Simulation summary

compound & symmetry & case & method & ²⁷Al quadrupolar coupling constant [MHz] & η$_Q$ & Voronoi spin population of the atom [electrons] & local s-channel spin population (PAW-sphere projection) [electrons] & PAW-sphere p spin population of the atom [electrons] & N$_d$↑ − N$_d$↓ in the atom's PAW sphere [electrons] \\
\hline
wurtzite AlN & P63mc & Sb on N's site, charge +2, spin 1, about Cs symmetry, nucleus: Al with 4 N at 1.87 to 2.04 Å, 1 Sb at 2.56 Å and 3 Al at 2.57 to 2.58 Å, 2.56 Å from the atom with the most spin & HSE & 11.1 & 0.17 & 0.062 & -0.004 & 0.007 & 0.015 \\